* monoclinic hafnia, oxygen divacancy (VO–VO), O sites with 3 Hf ligands, mean bond length 2.08 Å, and 3 Hf ligands, mean bond length 2.08 Å, net spin moment 1 μB when the charge is +3 and 0 μB when it is +2: DD-r2SCAN (remark: the pair isn't bound at some charges; the host also self-traps holes; such barriers missed their lab check, and real ones can be far lower) Marcus activation energy for hole capture by the defect in charge state +2 1.86 eV
* C-type yttria, Ni substituting for Y (NiY), 6-coordinate Y site, mean Y–O bond length 2.28 Å, spin-only moments 1 μB (charge 0) and 2 μB (charge -1): DFT (r2SCAN) (remark: the carrier changes its orbital on the way; the host also self-traps holes; such barriers missed their lab check, and real ones can be far lower) Marcus activation energy for hole capture by the defect in charge state -1 0.00 eV